compound & space group & method & remark & result \\
\hline
WTe$_2$/PtSSe van der Waals heterostructure & - & r²SCAN+rVV10 with HSE06 band edges & - & CBO (WTe$_2$ − PtSSe) 0.233 eV \\
ErMg (110) [Pm-3m]/Sr$_2$GeSe$_4$ (010) [Ama2] interface, fit 2 & - & r²SCAN+rVV10 & this method failed a lab check: work of separation & separation work 1.70 J/m2 \\
Y$_2$Cr$_2$C$_3$ & C2/m & DFT-r2SCAN & - & maximum magnetic moment on an individual atom 0.78 μ_B; μ_0M_s 0.00 T; absolute DOS spin polarization at E$_F$ 0.00 %; E(lowest non-FM order) − E(FM) -9 meV per magnetic atom \\
Cr$_5$B$_3$ (112) [I4/mcm]/Cr$_2$AlC (0001) [P6$_3$/mmc] interface & - & r²SCAN+rVV10 & - & separation work 5.70 J/m2; shortest interfacial contact distance 2.00 Å; contact potential difference (CPD) 0.289 eV \\
Ag$_2$BaS$_2$ (0001) [P-3m1] deposited on ZrMo$_2$O$_8$ (20-1) [C2/c] & - & r²SCAN+rVV10 with HSE06 band edges & - & VBO (Ag$_2$BaS$_2$ − ZrMo$_2$O$_8$) 2.60 eV; CBO (Ag$_2$BaS$_2$ − ZrMo$_2$O$_8$) 0.260 eV \\
SrPt$_2$Bi$_2$ & P2$_1$/m & r²SCAN+rVV10 & - & heat of formation -0.62 eV/atom \\
Fm-3m KH(100) on Pnma Sb2S3(100) & - & r²SCAN+rVV10 with HSE06 band edges & - & VBO (KH − Sb$_2$S$_3$) -0.178 eV; CBO (KH − Sb$_2$S$_3$) 2.54 eV \\
C (110) [Fd-3m] deposited on Cu$_2$O (110) [Pn-3m] & - & r²SCAN+rVV10 with HSE06 band edges & - & VBO (C − Cu$_2$O) -0.429 eV; CBO (C − Cu$_2$O) 2.92 eV \\
Sn (100) deposited on tungsten carbide-structured MoC (10−11) & - & r²SCAN+rVV10 & - & ideal work of separation (W$_{sep}$) 2.44 J/m2; W$_{ad}$ (capped at 2γ_metal) 1.19 J/m2; wetting angle 0 °; interface spacing 2.21 Å \\
P42/mnm RuO2(110) on I4/mmm Sr3Ti2O7(001) & - & r²SCAN+rVV10 & this method failed a lab check: work of separation & separation work 1.06 J/m2 \\
Pnma Sr2Si(001) on Fm-3m BaO(100) & - & r²SCAN+rVV10 & - & separation work 0.562 J/m2; shortest interfacial contact distance 2.52 Å; interface dipole 1.50 eV \\
MnAl (001) [P4/mmm]/MgMoN$_2$ (10-12) [P6$_3$/mmc] interface & - & r²SCAN+rVV10 & - & shortest interfacial contact distance 1.96 Å; interface dipole -0.748 eV \\
Al$_2$O$_3$ (01-12) [R-3c] deposited on BeO (10-10) [P6$_3$mc] & - & r²SCAN+rVV10 with HSE06 band edges & - & VBO (Al$_2$O$_3$ − BeO) 0.232 eV; CBO (Al$_2$O$_3$ − BeO) -1.17 eV \\
V$_2$AlC (0001) [P6$_3$/mmc]/Cr$_2$AlC (0001) [P6$_3$/mmc] interface & - & r²SCAN+rVV10 & - & separation work 6.91 J/m2; shortest interfacial contact distance 2.66 Å; contact potential difference (CPD) 0.267 eV \\
GeTe (11-20) [R3m]/CuGaS$_2$ (110) [I-42d] interface & - & r²SCAN+rVV10 & - & separation work 0.413 J/m2; shortest interfacial contact distance 2.48 Å; interface dipole -0.504 eV \\
Ag (111) [Fm-3m]/SrCaSn (001) [Pnma] interface & - & r²SCAN+rVV10 & - & shortest interfacial contact distance 2.91 Å; interface dipole 2.02 eV \\
AlF$_3$ (11-20) [R-3c]/SrF$_2$ (110) [Fm-3m] interface, fit 2 & - & r²SCAN+rVV10 & - & separation work 0.779 J/m2; shortest interfacial contact distance 1.72 Å; interface dipole 2.60 eV \\
YbIn (110) [Pm-3m]/BP (110) [F-43m] & - & r²SCAN+rVV10 with HSE06 band edges & this method failed a lab check: a barrier's change between two metals on one substrate & Schottky barrier height for electrons 1.30 eV; Schottky barrier height for holes 0.652 eV \\
NbAs$_2$ (20-1) [C2/m]/CaCN$_2$ (01-12) [R-3m], fit 2 & - & r²SCAN+rVV10 with HSE06 band edges & this method failed a lab check: a barrier's change between two metals on one substrate & Schottky barrier height for electrons 3.10 eV; Schottky barrier height for holes 1.76 eV \\
NdTe (100) [Fm-3m]/MgO (100) [Fm-3m] interface & - & r²SCAN+rVV10 & - & shortest interfacial contact distance 3.31 Å; interface dipole 0.460 eV \\
HgCdTe$_2$ (100) [P-4m2] [zincblende (110)]/Ba$_2$CaWO$_6$ (112) [I4/m] interface & - & r²SCAN+rVV10 & - & separation work 0.702 J/m2; shortest interfacial contact distance 2.16 Å; interface dipole 0.843 eV \\
Th$_2$N$_2$Te (101) [I4/mmm]/Tl$_2$O (0001) [R-3m] interface & - & r²SCAN+rVV10 & - & separation work 0.456 J/m2; shortest interfacial contact distance 3.35 Å; interface dipole -0.625 eV \\
GdScO$_3$ (001) [Pnma] deposited on Ge$_3$N$_4$ (10-10) [P31c] & - & r²SCAN+rVV10 with HSE06 band edges & 4f levels left out & VBO (GdScO$_3$ − Ge$_3$N$_4$) -0.983 eV; CBO (GdScO$_3$ − Ge$_3$N$_4$) 1.48 eV \\
TiW (111) [Fd-3m] [bcc (111)]/CaMg$_2$Sb$_2$ (0001) [P-3m1] & - & r²SCAN+rVV10 with HSE06 band edges & this method failed a lab check: a barrier's change between two metals on one substrate & Schottky barrier height for electrons 0.134 eV; Schottky barrier height for holes 1.04 eV \\
Pm-3m RuAl(110) on Fm-3m CaF2(111) & - & r²SCAN+rVV10 & this method failed a lab check: work of separation & separation work 0.471 J/m2 \\
Pt (001) deposited on rutile-structured SnO$_2$ (100) & - & r²SCAN+rVV10 & this method failed a lab check: a work of adhesion's change between two substrates & ideal work of separation (W$_{sep}$) 1.46 J/m2; W$_{ad}$ (capped at 2γ_metal) 1.46 J/m2; wetting angle 115 ° \\
Sc5GeTe4 & R-3m & r²SCAN+rVV10 & - & heat of formation -1.26 eV/atom \\
Ag (111) [Fm-3m]/Cs$_2$PbCl$_6$ (111) [Fm-3m] interface & - & r²SCAN+rVV10 & - & shortest interfacial contact distance 2.61 Å; interface dipole -0.699 eV \\
Im-3m Na(110) on R-3m KErS2(10-14) & - & r²SCAN+rVV10 with HSE06 band edges & this method failed a lab check: a barrier's change between two metals on one substrate; 4f levels left out & Schottky barrier height for electrons 0.207 eV; Schottky barrier height for holes 2.99 eV \\
Ca$_4$As$_2$O (001) [I4/mmm] deposited on SiO$_2$ (01-11) [P3$_2$21] & - & r²SCAN+rVV10 with HSE06 band edges & - & VBO (Ca$_4$As$_2$O − SiO$_2$) 4.98 eV \\
Co$_3$InSn$_2$ & P-6m2 & DFT-r2SCAN & - & mean atomic volume 17.2 Å^3/atom \\
YSb (100) [Fm-3m]/W (110) [Im-3m] interface, fit 2 & - & r²SCAN+rVV10 & - & separation work 2.50 J/m2; shortest interfacial contact distance 2.70 Å; contact potential difference (CPD) -0.880 eV \\